* the gas-phase ion-pair formation e⁻ + GeFCl3 → GeFCl2⁺ + Cl⁻ + e⁻: B2GP-PLYP-D3(BJ)//ωB97X-D3(BJ) (remark: not checked against measurements) thermochemical threshold energy at 0 K 9.18 eV
* wurtzite ZnO (space group P63mc), interstitial Ru: DD-RSH-CAM (remark: this charge state isn't settled) distance from the Ru atom to its nearest neighbour, O (charge +4) 1.87 Å, distance from the Ru atom to its nearest neighbour, O (charge +3) 1.98 Å, distance from the Ru atom to its nearest neighbour, O (charge +2) 2.10 Å, distance from the Ru atom to its nearest neighbour, O (charge +1) 1.91 Å, distance from the Ru atom to its nearest neighbour, O (charge 0) 1.90 Å
* interface model of monoclinic ZrO₂(001) on a-SiO₂, model's 45 Zr atoms bonded to seven O in the monoclinic ZrO2 in a stack: PBEsol on HSE06 geometries (remark: atoms' shifts narrowly missed their lab check; one small model of the interface) mean initial-state Zr 3d binding-energy shift (relative to the mean line inside the monoclinic ZrO2) 0.01 eV, lowest initial-state Zr 3d binding-energy shift (relative to the mean line inside the monoclinic ZrO2) -0.33 eV, highest initial-state Zr 3d binding-energy shift (relative to the mean line inside the monoclinic ZrO2) 0.54 eV
* F on O's site in amorphous In-Ga-Zn oxide (In:Ga:Zn = 1:3:2), at an O site originally bonded to Ga at 1.79 Å, Zn at 1.94 Å, Zn at 2.10 Å, In at 2.41 Å, Fermi level at the conduction band minimum, against ½F2 and ½O2: DFT (r2SCAN) (remark: a learned potential made the glass; not checked against measurements; one site in one model) formation energy (charge +1) -0.86 eV
* the gas-phase dissociation RuCpEt(CO)2⁻ → RuCp(CO)2⁻ + C2H5: ωB97M-V//ωB97X-D3(BJ) (remark: not checked against measurements) dissociation energy at 0 K 0.57 eV
* unsupported 8-cation-layer ZrO₂ (1̄01) slab cleaved from the monoclinic P21/c phase, NH-for-O exchange at a coverage of 3 per 35 Å² on each surface: r²SCAN+rVV10 (remark: not checked against measurements) surface energy (mean of both faces, relative to the crystal and free NH3 and H2O at 0 K) 3.0 J/m², energy relative to the bulk monoclinic (P21/c) phase and free NH3 and H2O at 0 K 834.1 meV per cation, energy change from the bare film (per O replaced by NH, taking up NH3 and giving off H2O, negative if favorable) 1.007 eV
* clean (110) facet of Mo, bis(2,4-dimethylpentadienyl)ruthenium adsorbed, simulation cell cross-section 1.12 nm²: transition-state theory on r²SCAN+rVV10 (remark: the adsorbed molecule has a nearly broken bond) Arrhenius activation energy of molecular desorption (250 °C) 5.04 eV, log10 of the prefactor of molecular desorption in s⁻¹ (250 °C) 20.4, log10 of the rate constant of molecular desorption in s⁻¹ (150 °C) -39.6, log10 of the rate constant of molecular desorption in s⁻¹ (250 °C) -28.1, log10 of the rate constant of molecular desorption in s⁻¹ (350 °C) -20.3, log10 of the rate constant of molecular desorption in s⁻¹ (450 °C) -14.7
* α-quartz silica, Se_O, charge +1, spin 1/2, about C1 symmetry, nucleus: O with 2 Si at 1.62 Å, 2.88 Å from the atom with the most spin: PBEsol on HSE06 geometries isotropic ¹⁷O hyperfine coupling a -11.0 MHz, axial ¹⁷O hyperfine coupling b (A∥ = a + 2b) -5.36 MHz, quadrupole coupling eQVzz/h of ¹⁷O -5.00 MHz, net spin on the atom (in its Voronoi cell) 0.036 electrons
* H-terminated In₀.₅Ga₀.₅P(001)-(2×2), reaction SiH4(g) + H* → SiH3* + H2(g) (exchange with a surface group; the molecule's H atom bonds to the surface group's H atom, and the rest of the molecule stays on the surface) at a surface P atom, one hydrogen atom per dimer, 1.28 nm² surface cell: rev-vdW-DF2//r²SCAN+rVV10 (remark: not checked against measurements; one random arrangement of the alloy) activation barrier (from the adsorbed state) 1.63 eV, transition-state energy (relative to the separated reactants) 1.37 eV, reverse barrier (from the adsorbed products) 1.35 eV, overall barrier (largest rise from any state to a later one, desorption included) 1.63 eV
* hydroxylated α-Al₂O₃(0001) surface with 15.3 bridging OH groups per nm², Br atom (no bond to the surface; accepting 3 H bonds from O) of reacted HBr (split into Br (with no bond to the surface) and H (on O)), adsorption density 0.73 nm⁻²: HSE06 ΔSCF on r²SCAN+rVV10 geometries (remark: not checked against measurements; other products may be lower) core-level Br 3d5/2 binding-energy shift (relative to Br bonded to H in gaseous HBr) -5.30 eV
* baddeleyite-type hafnium oxide, Pb_Hf, defect charge of 0: DFT (r2SCAN) (remark: such values missed their lab check) initial-state O 1s binding-energy shift from the perfect crystal (one atom 3.6 Å from the defect's centre) -0.02 eV
* reaction B(O)H⁺(g) → BO(g) + H⁺(g): ωB97M-V//ωB97X-D3(BJ) (remark: not checked against measurements) dissociation energy at 0 K 5.21 eV
* amorphous mixed oxide of indium, gallium and zinc in the atomic proportions 10:1:1, O atom (bonded to 2 In and 1 Ga; 2.94 Å from the defect) at interstitial H (charge +1; as a hydroxyl; nearest metals Ga at 2.4 Å, In at 2.6 Å, In at 2.9 Å, In at 3.1 Å and In at 3.3 Å): LAK on r²SCAN geometries (remark: such values missed their lab check; a learned potential made the glass; includes a lasting rearrangement of the glass) quadrupole coupling C_Q of ¹⁷O 4.43 MHz
* amorphous InGaZnO4 of low density (4.75 g/cm³), Zn atom (with a share of the trapped electrons; neighbours O at 1.87 and 1.95 Å; nearest metal Ga at 2.51 Å; 1.34 Å from the defect) at an O vacancy (charge 0; the missing O was bonded to 2 Ga and 1 Zn; nearest metals Zn at 1.3 Å, Ga at 1.6 Å, Ga at 1.7 Å, Ga at 3.5 Å and In at 3.8 Å): LAK ΔSCF on r²SCAN geometries (remark: not checked against measurements; a learned potential made the glass) core-level Zn 2p binding-energy shift (relative to its element's mean in the defect-free film) 0.48 eV
* Ni substituting for Si at the Σ5 (210)[001] symmetric tilt grain boundary in fluorite NiSi2, substituting for Si 2.4 Å from the boundary plane, one antisite atom per 1.30 nm²: DFT (r2SCAN) (remark: not checked against measurements) segregation energy from a substitutional site in bulk NiSi2 (negative if bound) -0.10 eV
* one Cu adatom on free-standing monolayer h-BN with a four-atom hole (one N and its three neighbours) whose 6 rim atoms each carry one H: rev-vdW-DF2 on r²SCAN+rVV10 geometries (remark: the same calculation in r2SCAN+rVV10 missed its lab check) binding energy (at its deepest site, against the free atom, positive if bound) 0.42 eV, energy relative to the free atom (at the transition state for passing through) 0.26 eV, energy relative to an adatom on the pristine sheet (at its deepest site) -0.08 eV, energy relative to an adatom on the pristine sheet (at the transition state for passing through) 0.61 eV
* amorphous mixed oxide of indium, gallium and zinc in the atomic proportions 1:2:1, O atom (bonded to 2 In and 1 Ga; 2.86 Å from the defect) at an O vacancy holding two H (charge +2; as one H on metal and a hydroxyl; the missing O was bonded to 2 In, 1 Ga and 1 Zn; nearest metals Zn at 2.0 Å, Ga at 2.1 Å, In at 2.5 Å, In at 2.9 Å and Ga at 3.2 Å): DFT (r2SCAN) (remark: such values missed their lab check; a learned potential made the glass) quadrupole coupling C_Q of ¹⁷O 4.73 MHz, field-gradient asymmetry η 0.39
* aqueous oxidation of the Si-B bond of SiH2(OH)-BH3⁻ (a cluster model of boron-doped silicon) by HO2⁻, 3 additional explicit water molecules, 1 M etchant, single-step oxidation: LC-ωPBE-D3(BJ)/SMD//B3LYP-D4 (remark: this method missed its lab check; the change with temperature is unreliable; continuum solvation is poor at so high a charge) log10 of the Eyring rate per bond in s⁻¹ (80 °C, 1 mol/L of etchant) -4.9
* gas-phase reaction NbF5(NH3) → NbF5 + NH3: PBE0-D3(BJ) (remark: not checked against measurements) bond dissociation enthalpy at 298 K 111.8 kJ/mol, reaction entropy at 298 K and 1 bar 145 J/(mol K)
* clean Si(001)-2×1, reaction SbH3(g) → SbH2* + H* (dissociative adsorption; SbH2 goes to the Ge atom and H to the Si atom) at neighbouring atoms of two dimers in one row (bare Si and bare Ge), 2.36 nm² cell: r²SCAN+rVV10 length of the new Sb-Ge bond in the product 2.64 Å, length of the new H-Si bond in the product 1.49 Å
* the gas-phase ion-pair formation e⁻ + Ni(PH3) → Ni⁻ + PH3⁺ + e⁻: ωB97M-V//ωB97X-D3(BJ) (remark: not checked against measurements; unsure, as CCSD(T) disagrees; the double hybrid and the other functionals disagree) thermochemical threshold energy at 0 K 9.54 eV
* complexation equilibrium [Ag(H₂O)₅]⁺ + CN⁻ ⇄ [Ag(CN)(H₂O)₂] + 3 H₂O in water, ligand, in any protonation state: cyanide: ωB97M-V/SMD//B3LYP-D4 with no outer waters (remark: this method missed its lab check; the method's mean absolute error on like measurements is 8.1 log units; a structure keeps a stray imaginary mode) log10 of the binding constant at 25 °C 17.9, standard Gibbs energy of reaction at 25 °C -102.0 kJ/mol
* CH₂CCCHCHCHCC* on Al/Ir-terminated IrAl(110): r²SCAN+rVV10//rev-vdW-DF2 (remark: the same calculation in rev-vdW-DF2 missed its lab check) formation energy (against CH4(g) and H2(g)) 10.69 eV
* isolated slab of 7 cation layers cleaved from bulk brookite TiO₂ parallel to (001), Miller indices referred to a 9.2 × 5.4 × 5.1 Å cell, clean surface: r²SCAN+rVV10 (remark: this method missed its lab check) change from the bulk in the spacing between cation layers 1 and 2 (counted from the surface, mean of both faces) 9.2 %, change from the bulk in the spacing between cation layers 2 and 3 (counted from the surface, mean of both faces) -0.2 %, change from the bulk in the spacing between cation layers 3 and 4 (counted from the surface, mean of both faces) -0.2 %
* surface-bound Al(N(CH₃)₂)Br₂ on Al₃Ti (110), Al-terminated: rev-vdW-DF2 C-N bond length within the adsorbate 1.48 Å
* clean alpha-phase MoO₃(010) substrate after ZrCl₄ adsorption, molecularly adsorbed at 0.77 per nm²: rev-vdW-DF2//r²SCAN+rVV10 (remark: not checked against measurements) adsorption energy (negative if bound) -0.45 eV
* reaction Mo(N(CH3)2)2* + H* → Mo(N(CH3)2)* + HN(CH3)2* on Mo/N-terminated β-Mo2N(001): r²SCAN+rVV10//rev-vdW-DF2 (remark: this method puts whole depositions too far uphill) reaction energy (each species adsorbed separately) 1.07 eV
* Ru–NH₂ bond cleavage in gas-phase Ru(NH₂): PBE0-D3(BJ)//ωB97X-D3(BJ) (remark: not checked against measurements; an atom's spin-orbit lowering may be too small) bond dissociation energy at 0 K 2.62 eV
* the sublimation Ga2(C8H18As)2(Et)4(s) → Ga2(C8H18As)2(Et)4(g) (C8H18As has SMILES CC(C)(C)[As-]C(C)(C)C), molecular crystal, space group P2/c, 2 formula units per primitive cell, hypothetical packing copied from the In analogue: rev-vdW-DF2 (remark: this method missed its lab check on differences between like compounds; this functional's sublimation energies depend on the pseudopotentials) static sublimation energy (no vibrations) 152.3 kJ/mol, sublimation enthalpy at 298 K 149.4 kJ/mol, energy to separate the crystal into unrelaxed molecules 162.6 kJ/mol, energy change of a free molecule on relaxing from its shape in the crystal -10.3 kJ/mol
* AlMe2Cl adsorbed on bare WC(0001), ending in W, molecularly adsorbed at 1.14 per nm²: r²SCAN+rVV10 (remark: at best metastable, as a reacted form is lower in r2SCAN+rVV10) deformation energy of the surface 0.20 eV, deformation energy of the adsorbate 0.55 eV, interaction energy of the deformed adsorbate and surface -3.09 eV, nonlocal dispersion term of the adsorption energy -0.58 eV
* amorphous Si3N4 with 4.3 NH2 and 4.3 NH per nm², reaction MoOF4 → MoOF3* + F* at a full inhibitor layer of acetic acid (bound by AcOH + NH2* → C2H3O2* + NH3; 4.3 per nm²), less one molecule per cell,, 1.16 nm² cell, gas at 10 Pa: transition-state theory on rev-vdW-DF2//r²SCAN+rVV10 (remark: not checked against measurements; from a constrained structure, not a true saddle; its edge-sharing tetrahedra may be unusually reactive; one patch of a glass that a learned potential made; other bonds change too; the product can fall back, so it assumes a further step that takes 1 s; the slab has a lower form; the true top may be higher; with estimated vibrations) log10 of the net rate per site in s⁻¹, ignoring competing reactions (250 °C) -1.4, log10 of the net rate per site in s⁻¹, ignoring competing reactions (400 °C) -3.9, log10 of the net rate per site in s⁻¹, ignoring competing reactions (550 °C) -5.5
* Lu-doped wurtzite AlN with Lu on 8.33% of cation sites, zero external stress, random alloy modelled by one Al₄₄Lu₄N₄₈ SQS: DFT (r2SCAN) (remark: not checked against measurements) lattice constant a 3.160 Å, lattice constant c 5.017 Å